First-principles data

tetragonal AlNaSe2 in I-42d was studied in G0W0 from r2SCAN (with r2SCAN's spin-orbit coupling added), where its smallest direct bandgap in single-shot GW (G₀W₀) with spin–orbit effects equals 4.52 eV and its smallest vertical gap minus band gap by single-shot GW including spin-orbit effects equals 0.00 eV.
a (0001)-oriented rhombohedral Be2MnSi surface in R3m was studied in PBEsol, where its E_surf equals 2.0 J/m2.
a (104)-oriented tetragonal Al4Cu3Co surface in P4/mmm was studied in r2SCAN (remark: on (104), N next to Al and Co, H to Co), where its E_a(NH3* dissociation, r2SCAN) equals 1.00 eV, its dissociative adsorption barrier of gas-phase NH3 (r2SCAN) equals 0.29 eV, its r2SCAN energy of NH3 fragments coadsorbed on neighboring sites equals -0.73 eV and its energy of the NH3 dissociation transition state with the r2SCAN functional equals 0.291 eV.
triclinic GaPb11Cs12Br24Cl12 in P1 was studied in r2SCAN (remark: the magnetic order is undecided), where its maximum local moment m_max equals 0.27 μB, its spontaneous magnetization equals 0.01 T and its energy change from FM to the most stable non-FM ordering equals 0.0 meV per magnetic atom.
rhombohedral AlIr3U2 in R-3m was studied in r2SCAN, where its density equals 17.11 g/cm^3, its energy above the convex hull of competing phases equals 21 meV per atom, its cohesive energy E_c equals 6.81 eV per atom and its density of states at the Fermi level equals 0.94 per eV per atom.
Within r2SCAN, rhombohedral Ru4Co13Nd2 in R3m (remark: 4f moments left out) is found to have a total magnetic moment per atom of 1.4 μB/atom.
a (100)-oriented orthorhombic AlAs3O6 surface in Cmc2_1 was studied in r2SCAN+rVV10 (remark: the crystal distorts in a learned potential), where its semi-local DFT electron affinity (EA) equals 3.56 eV and its IE (semilocal DFT) equals 7.26 eV.
Within r2SCAN, a (11-20)-oriented rhombohedral WMn3O6 surface in R-3 is found to have an adsorption energy of atomic hydrogen on a surface anion of 0.18 eV.
Within r2SCAN, B20 OsSi is found to have a ΔH_f of -0.4 eV per atom. As measured, it has a formation enthalpy of -65.2 kJ/mol (298 K).
a (110)-oriented tetragonal ZrScN2 surface in P4/mmm (sites: 2) was studied in RPA, on RPBE's structures, where its RPA adsorption energy of CO equals -0.36 eV.
Within r2SCAN, chalcopyrite ZnSiSb2 is found to have a calculated dE_g/d ln V of -2.18 eV, a bandgap shift per unit pressure of 38.2 meV per GPa and a calculated change in the minimum direct gap per unit volumetric strain of -6.92 eV.
Within r2SCAN, trigonal Ru2InO6 in P321 is found to have a cell volume per atom of 11 Å³/atom.
Within r2SCAN, triclinic Sn4Zr11FeO32 in P1 is found to have a ΔH_f of -3.1 eV per atom.
a (100)-oriented tetragonal InIr2Sc surface in P4/mmm was studied in r2SCAN, where its E_surf equals 2.0 J/m2.
Within the study of a defect (r2SCAN+rVV10, against HSE06's band edges), C-site B (B_C) in orthorhombic AgC6F5 in Cmcm is found to have a defect formation energy (DFE) with E_F at the center of the band gap, under defect-favoring growth conditions of 3.83 eV.
Within r2SCAN, orthorhombic Pt3Ni2 in Cmmm is found to have a cell volume per atom of 14 Å³/atom.
a (101)-oriented orthorhombic Eu2SiO4 surface was studied in RPBE (remark: relaxed again to a volume 8% larger than its try's), where its ΔE_H (RPBE) equals 1.14 eV.
Within r2SCAN, against HSE06's band edges, As on Ti's site in Pb8Zr5Ti3O24 in Pm is found to have a donor level below the CBM of 1.62 eV, an acceptor ionization energy of 2.01 eV, an ionization energy of the deepest defect level, measured from the nearer band edge of 1.62 eV, a defect emission peak energy of 0.75 eV and a classical capture barrier of 0.12 eV.
trigonal W8RuAl15O48 in P312 was studied in HSE06 (remark: the magnetic order is undecided), where its total magnetic moment per atom equals 0.0 μB/atom.
Within r2SCAN, with faces that a learned potential relaxed and DFT didn't, tetragonal TiHf2O6 in P4_2/mnm is found to have a 5 nm particle formation energy from slabs optimized with a machine learning potential rather than DFT of -3.463 eV per atom.
a (130)-oriented orthorhombic HgSc4S2 surface in Cmcm was studied in r2SCAN+rVV10, where its E_surf equals 1.1 J/m2.
orthorhombic TaCuK2S4 in Fddd was studied in the study of doping limits (r2SCAN, against HSE06's band edges), where its n-type Fermi-level pinning position below the conduction band edge equals 0.92 eV, its p-type pinning energy relative to the VBM equals -0.08 eV and its min(n-type doping limit below CBM, p-type doping limit above VBM) equals -0.08 eV.
Within r2SCAN, a (111)-oriented orthorhombic HfCa2O4 surface in Pbam is found to have an ionization potential of 4.9 eV.
CsRu2S2 in I4/mmm was studied in r2SCAN, where its shear modulus G equals 43 GPa and its E-modulus equals 108 GPa.
Within r2SCAN, orthorhombic Sn4Ag4Ba3 in Immm is found to have a total magnetic moment per atom of 0.0 μB/atom.
Within r2SCAN+rVV10, the (100) surface of MgBe2Se3 in Cmc21 is found to have a semi-local DFT electron affinity (EA) of 2.53 eV and an IE (semilocal DFT) of 6.49 eV.
Within r2SCAN, a (110)-oriented tetragonal IrSr2O4 surface in I4/mmm is found to have an E_surf of 1.0 J/m2.
Within r2SCAN, rhombohedral ZrMgN2 in R-3m is found to have a ΔH_f of -1.6 eV per atom.
hexagonal ordered In0.5Ga0.5Te0.5Se0.5 in P-6m2 was studied in an optimally tuned hybrid with spin-orbit coupling, where its calculated band gap equals 1.2 eV.
orthorhombic Ga3Tm4Si in Pmm2 was studied in r2SCAN (remark: 4f moments left out; the magnetic order is undecided), where its total magnetic moment per atom equals 0.1 μB/atom.
Within r2SCAN+D4, ScSbS3 in R3m is found to have a bulk modulus B_0 of 37 GPa.
Within r2SCAN, orthorhombic Zr2Hf in Cmcm is found to have a cell volume per atom of 23 Å³/atom.